Task: estimate the r²SCAN result for Al6 Mg1 O10 (space group Cm).
Answer: shortest Al–O bond length 1.74 angstrom and shortest Mg–O bond length 1.86 angstrom

Q: What does r²SCAN give for Al1 Ce1 Ir1 (space group Pnma)?
A: The shortest Ir–Al bond length is 2.59 angstrom and the shortest Ce–Ir bond length is 2.83 angstrom.

Q: What does r²SCAN give for B1 Pt6 Y2 (space group P-3m1)?
A: The shortest Pt–B bond length is 2.16 angstrom and the shortest Y–Pt bond length is 2.89 angstrom.

Task: estimate the r²SCAN result for Ba1 O3 Te1 (space group Pnma).
Answer: shortest Te–O bond length 1.87 angstrom and shortest Ba–O bond length 2.67 angstrom

Q: What does r²SCAN give for La11Mg9Ag4 (space group Cmmm)?
A: The shortest La–Ag bond length is 3.16 angstrom, the distance between nearest magnesium atoms is 3.18 angstrom, the shortest Mg–Ag bond length is 3.23 angstrom and the shortest La–Mg bond length is 3.42 angstrom.

Q: What does r²SCAN give for Fe1 Ga3 Ta2 (space group P6<sub>3</sub>/mmc)?
A: The shortest Fe–Ga bond length is 2.48 angstrom and the shortest Ta–Ga bond length is 2.90 angstrom.

Q: What does r2SCAN+rVV10 give for Rb2AgLuCl6 (space group Fm-3m)?
A: The shortest Lu–Cl bond length is 2.56 angstrom, the shortest Ag–Cl bond length is 2.67 angstrom and the shortest Rb–Cl bond length is 3.70 angstrom.

Task: estimate the r2SCAN+U+rVV10 result for Ag1 Cl9 K3 Mn2 (space group P-3m1).
Answer: shortest Mn–Cl bond length 2.42 angstrom, shortest Ag–Cl bond length 2.58 angstrom and shortest K–Cl bond length 3.50 angstrom

Task: estimate the r²SCAN result for Ba2 Ga6 Ir1 Ru1 (space group Fm-3m).
Answer: shortest Ru–Ga bond length 2.41 angstrom, shortest Ir–Ga bond length 2.43 angstrom and shortest Ba–Ga bond length 3.42 angstrom

Task: estimate the r²SCAN result for Co1 Hf1 (space group Cmcm).
Answer: shortest Hf–Co bond length 2.56 angstrom

Q: What does r2SCAN+rVV10 give for Ag3 P2 Rb3 (space group R-3m)?
A: The shortest Ag–P bond length is 2.45 angstrom, the shortest Rb–P bond length is 3.35 angstrom and the distance between nearest rubidium atoms is 3.83 angstrom.

Task: estimate the r²SCAN result for Pd2 Zn1 Zr3 (space group P4/mmm).
Answer: shortest Zr–Zn bond length 2.88 angstrom and shortest Zr–Pd bond length 2.89 angstrom

Q: What does r²SCAN give for C1 Co1 Mn1 Si2 Y2 (space group Cm)?
A: The shortest Co–C bond length is 1.80 angstrom, the shortest Mn–C bond length is 1.81 angstrom, the shortest Co–Si bond length is 2.31 angstrom and the shortest Y–C bond length is 2.56 angstrom.

Q: What does r²SCAN give for BaPtIn2Sn (space group I4mm)?
A: The shortest Pt–Sn bond length is 2.65 angstrom, the shortest Pt–In bond length is 2.71 angstrom and the shortest Ba–Sn bond length is 3.56 angstrom.

Task: estimate the r²SCAN result for Pd4 Pt1 Zn3 (space group Pmmm).
Answer: shortest Pd–Zn bond length 2.59 angstrom and shortest Pd–Pt bond length 2.67 angstrom

Q: What does r²SCAN give for V3FePd12 (space group P4/mmm)?
A: The shortest V–Pd bond length is 2.70 angstrom, the shortest Fe–Pd bond length is 2.73 angstrom and the distance between nearest palladium atoms is 2.73 angstrom.

Task: estimate the r2SCAN+rVV10 result for La1 Se5 Th4 (space group C2/m).
Answer: shortest Th–Se bond length 2.95 angstrom and shortest La–Se bond length 3.00 angstrom

Q: What does r²SCAN give for Ag1 Ga5 Sc3 (space group P-62m)?
A: The distance between nearest gallium atoms is 2.54 angstrom, the shortest Ag–Ga bond length is 2.67 angstrom and the shortest Sc–Ag bond length is 2.86 angstrom.

Task: estimate the r²SCAN result for Ca2 Ge1 S4 (space group Ama2).
Answer: shortest Ge–S bond length 2.21 angstrom and shortest Ca–S bond length 2.72 angstrom

Task: estimate the r2SCAN+rVV10 result for BaGa2Po4 (space group I422).
Answer: shortest Ga–Po bond length 2.74 angstrom and shortest Ba–Po bond length 3.64 angstrom

Q: What does r²SCAN give for K3 O9 Os2 Y1 (space group P-3m1)?
A: The shortest Os–O bond length is 1.87 angstrom, the shortest Y–O bond length is 2.21 angstrom and the shortest K–O bond length is 2.79 angstrom.

Task: estimate the r²SCAN result for Fe2 La1 Ni3 (space group P6/mmm).
Answer: shortest Fe–Ni bond length 2.44 angstrom and shortest La–Fe bond length 2.98 angstrom

Q: What does r2SCAN+rVV10 give for C<sub>16</sub>H<sub>14</sub>Ag<sub>2</sub>CuN<sub>6</sub> (space group C2/c)?
A: The shortest C–H bond length is 1.08 angstrom, the shortest C–N bond length is 1.16 angstrom, the distance between nearest carbon atoms is 1.38 angstrom, the shortest Cu–N bond length is 1.95 angstrom and the shortest Ag–C bond length is 2.03 angstrom.

Task: estimate the r2SCAN+rVV10 result for As1 Ba2 Cu2 Sb1 (space group P-6m2).
Answer: shortest Cu–As bond length 2.57 angstrom, shortest Cu–Sb bond length 2.57 angstrom and shortest Ba–Cu bond length 3.41 angstrom